Calculated properties

## NaFeAs (100) in P4/nmm, t_film = 9.8 Å
DFT (PBE) results
remark: doubtful
surface energy σ: 1.0 J/m2